Calculated properties

At the Stillinger-Weber (force field) level, Hg1 S4 Se2 Zn5 (P3m1, #156) shows a K0 of 81 GPa.
According to GGA-PBEsol, Ag3C3N3TeS2 (Cm) (remark: doubtful: it relaxed to a cell whose proportions differ from the given one's by over 8%) has a K0 of 29 GPa.
According to PET-MAD-S 1.6 (machine-learned potential), Si6 Ti2 Zr1 (C222, #21) has a K0 of 126 GPa.
According to GGA-PBEsol, NbV2Mo3 (C2/m) has a K0 of 237 GPa.
According to DFT-LDA, Cs2 Sb2 Sn1 (Ibam, #72) has a K0 of 17 GPa.
At the GGA-PBEsol level, Be1 Mg4 S5 (I-4m2, #119) shows a K0 of 64 GPa.
At the GGA-PBEsol level, ZrAgZnIn (P4mm) shows a K0 of 105 GPa.
According to PET-OMat-S (machine-learned potential), In6As5Sb (P-4m2) has a K0 of 46 GPa.
At the GGA-PBEsol level, As1 Rb1 Sn1 (P3m1, #156) shows a K0 of 27 GPa.
At the GGA-PBEsol level, Ca2 Pd1 Rh3 (R-3m, #166) shows a K0 of 134 GPa.
At the MEAM (force field) level, V5Pd (Cmmm) (remark: doubtful: it relaxed to a cell whose proportions differ from the given one's by over 8%) shows a K0 of 176 GPa.
According to HSE06 hybrid DFT, NbZrCu2 (P4mm) has a K0 of 145 GPa.
According to PET-MAD-S 1.6 (machine-learned potential), Cd2 Hg1 Mg1 S4 (Pm, #6) has a K0 of 59 GPa.
At the HSE06 hybrid DFT level, In1 Mg2 Rh3 (Cmmm, #65) shows a K0 of 144 GPa.
At the GGA-PBEsol level, As1 Ga1 In3 Sb3 (R3m, #160) shows a K0 of 47 GPa.
At the GGA-PBEsol level, Al1 Mn1 Mo1 (I4mm, #107) shows a K0 of 210 GPa.